{"compound": "bixbyite In2O3", "space_group": "Ia-3", "system": "C on O's site next to F on O's site, charge 0, spin 1/2, about C1 symmetry, nucleus: In with 5 O at 2.18 to 2.21 Å and 1 C at 2.33 Å, 2.33 Å from the atom with the most spin", "method": "PBEsol on HSE06 geometries", "remark": "this charge is never the stable one", "CQ(¹¹⁵In) [MHz]": 150, "Voronoi atomic spin population ρ [electrons]": 0.049}